DFT results

LDA gives a neutral O interstitial in Sn4GeSi9 (Cm) (42-atom cell) (remark: doubtful: a reported test of magnetic order or of stability may not show what is said of it) a density of states within about 0.4 eV of the Fermi level of 0.131 states/eV per atom.

MACE-MPA-0+D3(BJ) (machine-learned potential) predicts that the point defect Pd_{Y} in B1 YN (1 of 16 replaced) has a substitution energy of 6.45 eV.

vdW-DF2 gives the point defect Lu_{Ba} in Ba₃W₂O₉ (barium tungsten oxide) (R3̄c, rhombohedral) (1 of 6 replaced) a net spin moment of the cell of 1 μB and a largest spin moment on one atom of 0.289 μB.

PBEsol predicts that the neutral point defect Gaᵢ in Ce-Ni-Ga compound Ce₂NiGa₁₀ (I4/mmm, tetragonal) (supercell of 26 atoms) (remark: doubtful) has a spin polarisation near the Fermi level of 41.70 % and a net spin moment of the cell of 2.408 μB.